First-principles data

- ordered Mg₀.₂₅Zn₀.₇₅O (Cmcm): DFT (PBEsol) lattice parameter along the a axis 7.796 angstrom, b-axis length 7.797 angstrom, lattice constant c 6.497 angstrom, density 4.784 g cm⁻³, mean distance to the closest neighbouring atom 1.939 angstrom
- AlBiSe (P21/m): r2SCAN+D3(BJ) lattice parameter along the a axis 6.230 angstrom, b-axis length 3.981 angstrom, lattice constant c 7.492 angstrom, density 5.835 g cm⁻³, mean distance to the closest neighbouring atom 2.539 angstrom, cell angle beta (conventional cell) 105.3 degrees
- nickelous oxide (R-3m): DFT (PBEsol) lattice parameter along the a axis 2.923 angstrom, lattice constant c 7.088 angstrom, density 7.095 g cm⁻³, mean distance to the closest neighbouring atom 2.060 angstrom; vs measured: a = 4.18 Å (NaCl type, rhombohedrally distorted), density 6.79 g/cm³ (trigonal, 296 K, X-ray density)
- Cs₂H₂SSe (P1): DFT (PBEsol) lattice parameter along the a axis 4.891 angstrom, b-axis length 5.377 angstrom, lattice constant c 7.252 angstrom, density 3.391 g cm⁻³, mean distance to the closest neighbouring atom 2.012 angstrom, avg. NN distance (S) 1.359 angstrom
- InCdAsS (R3m), uniaxial [0001] strain of -0.75%: hybrid DFT (HSE06) lattice parameter along the a axis 4.261 angstrom, lattice constant c 20.59 angstrom, density 5.141 g cm⁻³, mean distance to the closest neighbouring atom 2.567 angstrom, minimum first-shell distance around As 2.601 angstrom, longest As–X distance (X = first-shell neighbor) 2.623 angstrom
- Ta2O5 (Pmmn), -3% biaxial strain in the (001) plane: DFT (r2SCAN) lattice parameter along the a axis 3.721 angstrom, b-axis length 12.61 angstrom, lattice constant c 3.966 angstrom, density 7.883 g cm⁻³, mean distance to the closest neighbouring atom 1.851 angstrom, ε⊥ (normal to the (001) plane) 2.343 %; vs measured: unstrained Ta2O5 (phase not stated): density 8.2 g/cm³ (given as specific gravity)
- tetragonal strontium molybdate(VI), biaxially strained by +0.75% in the (001) plane: DFT (r2SCAN) lattice parameter along the a axis 5.452 angstrom, lattice constant c 11.91 angstrom, density 4.646 g cm⁻³, mean distance to the closest neighbouring atom 1.909 angstrom, minimum first-shell distance around Sr 2.580 angstrom, longest Sr–X distance (X = first-shell neighbor) 2.637 angstrom; vs measured: unstrained SrMoO4 (I41/a): density 4.662 g/cm³ (298 K); unstrained SrMoO4 (tetragonal, I41/a): a = 5.371, c = 11.964 Å
- ordered Mg₀.₅Zn₀.₅TlF₃ (Fm-3m): hybrid DFT (HSE06) lattice parameter along the a axis 8.269 angstrom, density 7.195 g cm⁻³, mean distance to the closest neighbouring atom 2.226 angstrom, mean bond length at the Tl site for 12-fold coordination 2.924 angstrom